Computed values

formula	system	functional	q_Hirshfeld(Pt) in the product [e]
gas-phase oxidative addition Pt(CH3)2(cod) + SiH2Cl2 → Pt(SiH2Cl)(CH3)2(cod)Cl	cod: 1,5-cyclooctadiene	ωB97X-D3(BJ)	0.40